First-principles data

tetragonal AgCuIn2S4 (I-42m, #121) / PBEsol+D3(BJ) (remark: doubtful: the gap is so narrow that the bands may be crossed or inverted) / calculated bandgap 0.13 eV
trigonal Al3B5N5As3 (P3m1, #156) / HSE06 hybrid DFT / calculated bandgap 0.00 eV